* Cd(OH)(H2O)2-SeH + Br2 reaction in water (Cd–Se bond oxidation, cluster model of CdSe), with 3 extra water molecules treated explicitly, 1 mol L⁻¹ etchant, oxidation via a multistep mechanism: LC-ωPBE-D3(BJ)/SMD//B3LYP-D4 (remark: this method missed its lab check; no saddle was found, so a constrained structure stands in for it; includes the metal's uptake of water; the metal may hold too few waters) activation free energy from the separated reactants to the first transition state (Se–Br bond formation) at 25 °C 8.2 kJ mol⁻¹, Gibbs free energy of TS3 (Se-Br bond formation) relative to the separated reactants at 25 °C -81.5 kJ mol⁻¹
* aqueous cleavage of the Ge-Ge bond of GeH2-Ge on an edge of a ten-atom cage cut from germanium and capped with H, as on a (100) face (a cluster model of germanium) by HF2⁻, 3 additional explicit water molecules, 1 M etchant, direct pathway without adduct formation: PBE0-D3(BJ)/SMD//B3LYP-D4 (remark: this method missed its lab check; no saddle was found, so a constrained structure stands in for it) free energy of transition state TS1 above the separated reactants, Ge-F formation, Ge-Ge breaking and transfer of 2 H, 25 °C 148.9 kJ mol⁻¹
* HF-assisted aqueous H2O2 oxidation of Si-H in the Si(OSiH3)2(SiH3)-H model cluster of native silicon oxide, 3 extra explicit H2O, preassociated etchant at 1 mol/L, multistep oxidation: PBE0-D3(BJ)/SMD//B3LYP-D4 (remark: this method missed its lab check; in ωB97M-V/SMD it lies below a neighboring minimum, so is no barrier from that side) Gibbs free energy of the first transition state (Si-O bond formation and H transfer) relative to the separated reactants at 25 °C 64.9 kJ mol⁻¹
* oxidation of the Si–Si bond in the silicon cluster model SiH(SiH3)2-SiH3 by HO2⁻ in aqueous solution, multi-step oxidation in 1 M etchant, no added explicit water molecules: DLPNO-CCSD(T)/CBS//B3LYP-D4 plus ωB97M-V/SMD solvation (remark: this method missed its lab check; no saddle was found, so a constrained structure stands in for it; in ωB97M-V/SMD it lies below a neighboring minimum, so is no barrier from that side; with so few waters the separated reactants lie too high, so the etchant seems too reactive) activation free energy from the separated reactants to the first transition state (Si–O bond formation) at 25 °C 25.5 kJ mol⁻¹